DFT results

When CuYTe₂ (R3m) is calculated with DFT (PBEsol), the ΔE_f is -0.59 eV atom⁻¹.
When Ru₂CoAl₃ (P4/mmm) is calculated with SevenNet-l3i5 (machine-learned potential), the ΔE_f is -0.67 eV atom⁻¹.
We ran DFT (r2SCAN) on Pt₂AgSn (Fm3̄m) and found that its ΔE_f is -0.24 eV atom⁻¹.
We ran BLYP on RhCuAg₄ (Pmmm) (remark: doubtful: it includes the strain energy of another functional's geometry) and found that its ΔE_f is 0.26 eV atom⁻¹.